{"compound": "amorphous HfO2 with 6.7 F per nm²", "system": "methoxo(methyl)bis(methylcyclopentadienyl)hafnium adsorbed, 1.19 nm² cell", "method": "ωB97M-V//r2SCAN+rVV10", "remark": "not checked against measurements; one patch of a glass that a learned potential made; the slab has a lower form", "molecular ΔE_ads (negative for binding) [eV]": -2.18}
{"compound": "Cu (111), bare", "system": "reaction HfCp(NMe2)3 → C11H22HfN3* + H* (by C-H scission; HfCp(NMe2)3 = (cyclopentadienyl)tris(dimethylamido)hafnium) at a full inhibitor layer of isopropanol (bound by iPrOH → C3H7O* + ½ H2; 3.4 per nm²), lateral cell area: 1.48 nm²", "method": "optB88-vdW//r2SCAN+rVV10", "remark": "not checked against measurements; the inhibitors move aside, over an unknown barrier", "TS energy relative to separated reactants [eV]": 0.41, "activation barrier relative to the adsorbed state [eV]": 1.27, "ΔE_TS = E_TS(with inhibitor) − E_TS(without inhibitor), best site on each surface [eV]": 0.94}
{"compound": "amorphous SiO2 surface with an OH density of 4.1 nm⁻²", "system": "reaction C6H6O3P* + H* → PhPO3H2 at a full inhibitor layer of phenylphosphonic acid (bound by PhPO3H2 + OH* → PC6H6O3* + H2O; 3.4 per nm²), lateral cell area: 1.45 nm²", "method": "transition-state theory on rev-vdW-DF2//r2SCAN+rVV10", "remark": "r2SCAN+rVV10 missed its lab check on layers' densities and losses; one patch of a glass that a learned potential made; the slab has a lower form", "k_B T² d ln k_des/dT for the gaseous product at 250 °C [eV]": 1.17, "log10 k_des (k_des in s⁻¹) for the gaseous product at 250 °C": 8.0}
{"compound": "Ru (0001), bare", "system": "reaction Ru(C6H6)(chd) → Ru(chd)* + C6H6* (Ru(C6H6)(chd) = (benzene)(1,3-cyclohexadiene)ruthenium) at a full inhibitor layer of bis(dimethylamino)dimethylsilane (bound by SiMe2(NMe2)2 → SiC6H17N2* + ½ H2; 1.9 per nm²), lateral cell area: 1.57 nm²", "method": "optB88-vdW//r2SCAN+rVV10", "remark": "not checked against measurements; the inhibitors move aside, over an unknown barrier; the top may be a constrained point on the way into the layer", "TS energy relative to separated reactants [eV]": 0.33}